First-principles data

With r2SCAN+rVV10, we obtain for Nd3HfAs5 [P63/mcm] an E_form of -1.39 eV/atom.
Calculations on IrBaKH₆ [P4/nmm] with DFT-r2SCAN yield an E_form of -0.64 eV/atom.
Calculations on Ga₂Zn₂Ca₃ [C2/m] with r2SCAN+rVV10 yield an E_form of -0.43 eV/atom.
Calculations on BiCu₂Pt [F-43m] with DFT-PBEsol yield an E_form of 0.12 eV/atom.
Calculations on K₂CN₂ [P6₃mc] with DFT-r2SCAN yield an E_form of -0.52 eV/atom.
With DFT-HSE06, we obtain for Li₃SbTe₃ [R3m] an E_form of -0.73 eV/atom.
Calculations on KRb₂Ge₃Cl₉ [P-1] with r2SCAN+rVV10 yield an E_form of -1.56 eV/atom.
With r2SCAN+rVV10, we obtain for Ti₃ZrC₂F₄ [Pm] an E_form of -2.43 eV/atom.
With r2SCAN+rVV10, we obtain for Cd₂CuCsTe₃ [Ama2] an E_form of -0.58 eV/atom.
Calculations on Os₂WV₂Si [Cmmm] with DFT-r2SCAN yield an E_form of -0.31 eV/atom.
Calculations on TiLuO₃Cl [C2/m] with DFT-r2SCAN yield an E_form of -3.37 eV/atom.
With DFT-r2SCAN, we obtain for WBiYO₆ [C2] an E_form of -2.55 eV/atom.
Calculations on CdGeO₃ ilmenite with DFT-r2SCAN yield an E_form of -1.63 eV/atom.
With rev-vdW-DF2, we obtain for Bi₂SI [R-3m] an E_form of -0.30 eV/atom.
Calculations on YZnPO [R-3m] with DFT-r2SCAN yield an E_form of -2.09 eV/atom.
Calculations on GaLa₃N [Imma] with DFT-r2SCAN yield an E_form of -0.95 eV/atom.
With DFT-r2SCAN, we obtain for Ti₂BaP₂O [P4/mmm] an E_form of -1.84 eV/atom.
Experimentally, MnS (alabandite, Fm-3m) has a formation enthalpy of -213.8 kJ/mol (298.15 K). Calculations on MnS [P6₃/mmc] with DFT-r2SCAN yield an E_form of -1.09 eV/atom.
With DFT-r2SCAN, we obtain for Th2(CN2)N2 [Cmce] an E_form of -1.46 eV/atom.
With r2SCAN+rVV10, we obtain for Bi₂YTe [P4/nmm] an E_form of -0.77 eV/atom.
With DFT-r2SCAN, we obtain for AgMg₃K₂Sb₃ [P-62m] an E_form of -0.54 eV/atom.
With r2SCAN+rVV10, we obtain for Bi₂O₆C₄ [P-1] an E_form of -0.84 eV/atom.
With r2SCAN+U, we obtain for CoLiNa₂F₆ [R-3] (non-spin-polarized) an E_form of -2.73 eV/atom.
With DFT-PBEsol, we obtain for Au₂SrSi₂ [I4/mmm] an E_form of -0.47 eV/atom.
Calculations on SnAcO₂Br [I4mm] with DFT-r2SCAN yield an E_form of -2.45 eV/atom.
Measurements on InBr (Cmcm) find a formation enthalpy of -175.3 kJ/mol (298.15 K). Calculations on InBr [Cmcm] with HSE06+D3 yield an E_form of -0.68 eV/atom.
With r2SCAN+D4, we obtain for Sb2O2(SO4) [C2/c] an E_form of -1.45 eV/atom.
With DFT-HSE06, we obtain for Sn₆HfBa₇O₂₁ [P4/mmm] an E_form of -2.43 eV/atom.
With DFT-r2SCAN, we obtain for GeB₂O₅ [P3₂21] an E_form of -2.23 eV/atom.
Calculations on NbNaBr₂Cl₆ [P-1] with optB86b-vdW yield an E_form of -1.25 eV/atom.
Calculations on Sr₂ScO₆As [Cmc2₁] with DFT-r2SCAN yield an E_form of -2.84 eV/atom.
When Ge2Sb2Te5 (layered tetradymite-like, P-3m1) is measured, the formation enthalpy is -96.16 kJ/mol (298 K, silver-saturated, extrapolated from 455-505 K, EMF of galvanic cells). Calculations on Ge₂Sb₂Te₅ [P3m1] with r2SCAN+D4 yield an E_form of -0.08 eV/atom.